Simulation summary

hexagonal Ca3PtAl3Sn2 (P-62m, hexagonal) | GGA-PBEsol | bulk resistivity at room temperature: 25 μΩ cm
tetragonal Ir4Ga3Ge (P4/mmm, tetragonal) | GGA-PBEsol (remark: doubtful: the cell is unstable against strain in DFT) | elastic stiffness c11: 153.8 GPa | elastic stiffness c12: 375.7 GPa | elastic stiffness c13: 190.3 GPa | elastic stiffness c33: 342.4 GPa | elastic stiffness c44: 66.01 GPa